Calculated properties

DFT-r2SCAN run on Zn₂InGa₂ (space group I4/mmm) finished: ΔE_f = 0.05 eV atom⁻¹
DFT-r2SCAN run on YNiIrGe₂ (space group P4/nmm) finished: R at λ = 450 nm = 46 %, R at λ = 550 nm = 50 %, R at λ = 633 nm = 47 %, R at λ = 650 nm = 48 %